DFT results

| Crystal | Space group | Case | Method | Mean atomic volume [A^3/atom] |
|---|---|---|---|---|
| Zn4Se3Te | Cm | - | rev-vdW-DF2 | 24.9 |
| Rb4KH5 | R-3m | - | optB88-vdW | 25.4 |
| RuInCsH6 | P312 | - | r2SCAN+D3(BJ)-ATM | 14.4 |
| CaBeSSe | P3m1 | - | MACE-MPA-0 (machine-learned potential) | 24.0 |
| Cs4H3Br | Pmmm | - | r2SCAN+D4 | 37.6 |
| AlInCu2S4 | I-42m | - | PET-OMat-S (machine-learned potential) | 20.1 |
| Ba2SeTe | R-3m | - | PBEsol+D3 | 37.6 |
| NaScTe2 | R3m | - | mBEEF | 32.4 |
| GaCd2LiS4 | I-42m | - | HSE06 | 22.8 |
| AsCrF6 | R-3 | - | r2SCAN50 | 13.5 |
| MnPtCaSi2 | I-4m2 | - | HSE06 | 17.6 |
| BaAl5 | P6/mmm | - | HSE06 | 23.0 |
| BaMgCu2P2 | P-3m1 | - | PET-MAD-S 1.6 (machine-learned potential) | 18.6 |
| InRh2Ti | P4/mmm | - | PBEsol | 15.4 |
| Ag2PdY3 | C2/m | - | TM | 22.6 |
| GeSi4C5 | Imm2 | - | PBEsol | 10.6 |
| InCdPSe | R3m | - | rMS-RPBEl | 27.8 |
| Au3Ti2 | C2/m | - | PBEsol | 16.4 |
| Ti2CuAg3 | P-6m2 | - | TM | 15.8 |
| AlIn2ScN4 | Cmmm | uniaxial [001] strain of -3% | PBEsol | 11.1 |
| AlHfBi | P4/nmm | - | PET-OMat-S (machine-learned potential) | 23.5 |
| LiYSTe | P3m1 | - | PBEsol | 25.8 |
| Cu2In | C2/c | -1.2% biaxial strain in the (010) plane | HSE06 | 15.1 |
| TiTa2Si2C5 | P3m1 | -3% equibiaxial strain in (11-20) | PET-OMAD-S (machine-learned potential) | 11.9 |